Simulation summary

When RbLaTl₂Br₆ [R3] is calculated with PBEsol, the V/N is 40.4 Å³ per atom.
We ran PBEsol on Ti<sub>4</sub>ZrN<sub>4</sub> [I4/m] and found that its elastic stiffness c33 is 478.2 GPa, its elastic stiffness c44 is 129.4 GPa, its Hill-averaged Poisson ratio is 0.252, its longitudinal sound speed in the polycrystalline material is 8.731 km/s, its transverse sound velocity v<sub>t</sub> of the polycrystalline aggregate is 5.025 km/s and its elastic-constant Debye temperature T<sub>D</sub> is 750.7 K.
When Ti<sub>4</sub>CP<sub>2</sub>N [P-3m1] is calculated with HSE06, the calculated electronic band gap is 0.00 eV.
When ordered InP<sub>0.6</sub>As<sub>0.4</sub> [I-4m2] is calculated with PBEsol, the elastic-constant Debye temperature T<sub>D</sub> is 269.0 K.
When LuWN<sub>3</sub> [R3c] is calculated with r²SCAN, the calculated E<sub>g</sub> (direct) is 1.993 eV.
We ran TASK on Ca<sub>3</sub>Mg<sub>2</sub>Cu<sub>2</sub>As<sub>4</sub> [P-3m1] (at the lattice parameters of Sr<sub>3</sub>Mg<sub>2</sub>Cu<sub>2</sub>As<sub>4</sub>) and found that its calculated E<sub>g</sub> (direct) is 1.137 eV.
When ordered Hg<sub>0.6</sub>Zn<sub>0.4</sub>Te [I-4m2] (+2.4% axial strain in the [001] direction) is calculated with PBEsol, the V/N is 31.9 Å³ per atom.
We ran HSE06 on Sr<sub>2</sub>Li<sub>2</sub>HfSe<sub>5</sub> [C2/m] and found that its heat of formation is -1.77 eV atom⁻¹.
When BaSr3Cu4Sb4 [C2/m] is calculated with PET-OMat-S (machine-learned potential) (remark: without LO-TO splitting), the ω<sub>max</sub>(Γ) is 176 1/cm.
When Co<sub>3</sub>AsTe<sub>4</sub> [I-42m] is calculated with PBEsol+DMFT, the largest long-lived d-shell local moment in the paramagnetic state is 1.621 Bohr magnetons, the largest unscreened (instantaneous) d-shell local moment is 1.866 Bohr magnetons and the mass enhancement m*/m is 5.278.
When AlGeTe<sub>3</sub> [P-31m] is calculated with vdW-DF3-opt2, the minimum optical phonon frequency ω<sub>min</sub> at the Γ point (imaginary modes negative) is 54.74 1/cm.
When Ca<sub>4</sub>GeS<sub>5</sub> [I4] (at 2 GPa) is calculated with PBEsol, the static ε<sub>r</sub> is 20.7.
When wurtzite ZnS [P63mc] (+2% biaxial strain in the (10-10) plane, other dimensions held) is calculated with PBEsol, the E<sub>strain</sub> is 6.950 meV atom⁻¹ and the average in-plane stress (tensile positive) is 3.412 GPa.
We ran optB88-vdW on AlAsSnSe [P3m1] and found that its minimum optical phonon frequency ω<sub>min</sub> at the Γ point (imaginary modes negative) is 54.43 1/cm.
When Pb2CdSnS4 [R-3m] is calculated with HSE06, the calculated E<sub>g</sub> (direct) is 0.810 eV.
We ran r²SCAN on ordered HgSe<sub>0.8</sub>Te<sub>0.2</sub> [R3m] and found that its calculated electronic band gap is 0.00 eV.
We ran r²SCAN on MnNi<sub>3</sub>S<sub>4</sub> [P-43m] ((110)-plane biaxial strain: -2.25%, cell clamped out of plane) (remark: without LO-TO splitting) and found that its ω<sub>max</sub>(Γ) is 446 1/cm.
We ran PET-OMat-S (machine-learned potential) on Pd<sub>2</sub>Cu<sub>3</sub>In<sub>3</sub> [P-62m] (remark: doubtful: it relaxed to a cell whose proportions differ from the given one's by over 8%; without LO-TO splitting) and found that its ω<sub>max</sub>(Γ) is 187 1/cm.
We ran LDA on Nb6Mo4CoRu [I4/mmm] (remark: doubtful: it includes the strain energy of another functional's geometry) and found that its E<sub>mix</sub> (ref. Nb<sub>3</sub>Mo<sub>2</sub>Co and Nb<sub>3</sub>Mo<sub>2</sub>Ru, both P4/mmm) is 15.70 meV atom⁻¹.
When cubic SrHfO<sub>3</sub> (at 10 GPa) is calculated with BLYP (remark: without LO-TO splitting), the ω<sub>max</sub>(Γ) is 626 1/cm.
When B<sub>7</sub>N<sub>4</sub>P<sub>3</sub> [I-4m2] (at 4.5 GPa) is calculated with HSE06, the calculated E<sub>g</sub> (direct) is 1.623 eV.
When In<sub>3</sub>GaSbAs<sub>3</sub> [Amm2] (under biaxial strain of +2.4% in the (100) plane) is calculated with SevenNet-0 (machine-learned potential), the V/N is 30.6 Å³ per atom.
We ran HSE06 on Ag2FeInO4 [C2/m] and found that its heat of formation is -1.07 eV atom⁻¹.
When WNi<sub>4</sub> [I4/m] is calculated with PBEsol, the electronic density of states near the Fermi level (within about 0.2 eV) is 0.926 states/eV per atom, the ħω_p (directional average) is 3.236 eV, the ħω_p,c is 3.871 eV, the direction-averaged resistivity scaling figure of merit (ρ<sub>0λ</sub>) is 11.84 10⁻¹⁶ Ω m², the bulk resistivity × MFP, basal plane is 14.37 10⁻¹⁶ Ω m² and the c-axis resistivity–mean free path product is 8.757 10⁻¹⁶ Ω m².